First-principles data

a-SiO2 (4.1 OH/nm²), reaction O-H* + O-In(OH)2* → (O)2In(OH)* + H2O (condensation; following O-H* + InMe3 → O-InMe2* + CH4 and then O-InMe2* + H2O → O-InMe(OH)* + CH4 and then O-InMe(OH)* + H2O → O-In(OH)2* + CH4; the grafted In is bonded to one O and one OH of the surface), simulation cell of area 1.45 nm² by rev-vdW-DF2//r2SCAN+rVV10 (remark: not checked against measurements; one patch of a glass that a learned potential made) -> Ea 0.16 eV, reverse activation energy relative to the adsorbed products 0.10 eV, effective barrier with desorption included (largest climb from any state to a later one along the reaction path) 0.94 eV